According to revPBE, PbYGaO4 (space group I4mm) has a calculated minimum direct energy gap of 1.669 eV. At the PBE0@PBE level, Ga2AlAs2Sb (space group Imm2) (uniaxially strained by +2.25% along [100]) shows a calculated minimum direct energy gap of 1.602 eV. As measured, TlCl (Pm-3m) has a smallest direct gap of 3.42 eV. According to AM05, TlCl (space group Fm-3m) has a calculated minimum direct energy gap of 2.360 eV. At the vdW-DF-cx level, RbGaH4 (space group I-4m2) (+4.5% shear, axes [001] and [110]) shows a calculated minimum direct energy gap of 3.895 eV. According to HSE06@PBE, Hf2ZrS6 (space group C2/m) (ε_biax = +1% in the (001) plane) has a calculated minimum direct energy gap of 1.951 eV. According to PBEsol, MgAl2ZrO6 (space group P4/mmm) has a calculated minimum direct energy gap of 2.652 eV. According to PBEsol, LaAgOS (space group P3m1) (ε_biax = +1.6% in the (0001) plane) has a calculated minimum direct energy gap of 0.163 eV. In experiments on In0.5Al0.5N (alloy, wurtzite, P63mc), the optical gap is 2.56 eV (film, sputtered on sapphire, degenerate n-type 10^20-10^21 cm-3, Burstein-Moss shifted). According to HSE06@PBE, ordered In0.5Al0.5N (space group Cm) has a calculated minimum direct energy gap of 2.295 eV.